First-principles data

formula	symmetry	method	result
LaScNi10	No. 47	DFT-r2SCAN	saturation magnetization 0.27 T; P(EF) -53 %
LiNpClF4	No. 12	r²SCAN+U	saturation magnetization 0.29 T
ScMnRhPd	No. 216	DFT-r2SCAN	saturation magnetization 0.85 T; P(EF) -31 %
Rb4Pu3HfSe8	No. 166	r²SCAN+rVV10	saturation magnetization 0.38 T; P(EF) 100 %